crystal & space group & case & theory & remark & result \\
\hline
Al$_{3}$P$_{2}$As & Imm2, No. 44 & under biaxial strain of -1.6% in the (001) plane & DFT-LDA & - & energy relative to the unstrained cell 4.348 meV/atom; mean in-plane stress, positive in tension -2.070 GPa \\
Pd$_{8}$Te & I4/mmm, No. 139 & - & GFN1-xTB (tight binding) & - & lowest optical phonon at the zone centre (negative if imaginary) 87.52 cm⁻¹ \\
MgZr$_{6}$Al & P4/mmm, No. 123 & - & WC & - & density of states within about 0.2 eV of the Fermi level 0.838 states/eV per atom \\
MgCuAl & Imma & - & HISS & - & volume 15.9 Å³/atom \\
ordered Sn$_{0.5}$Ge$_{0.5}$ & P6$_{3}$mc, No. 186 & - & GGA-PBEsol & - & volume 28.5 Å³/atom \\
Zr$_{2}$VZn & P4/mmm, No. 123 & - & HSE & doubtful: it includes the strain energy of another functional's geometry & formation energy -0.02 eV/atom \\
Cu2HgSnSe2STe & Cm & - & GGA-PBEsol & - & formation energy -0.23 eV/atom \\
Sc3Se2S & Immm & +2% uniaxial strain along [001], other dimensions held & GGA-PBEsol & without LO-TO splitting & highest zone-center phonon frequency 364 cm-1 \\